Ni(N,N'-diisopropylacetamidinate)2* → Ni(CH3CH(CH2)NC(CH3)NCH(CH3)CH3)(N,N'-diisopropylacetamidinate)* + H* on Al/Ni-terminated NiAl(110) precovered with 2.4 CH3 per nm², 1.64 nm² cell, iPr-amd: N,N'-diisopropylacetamidinate
functional: harmonic transition-state theory on rev-vdW-DF2
remark: this method missed its lab check on clean surfaces' barriers; any barrier to entering the layer is left out; DFT didn't follow the whole path; may be too fast, as any rise to the separated fragments isn't counted
log10 of the reaction probability per collision from the gas (300 °C, if the layer doesn't block it): 0.0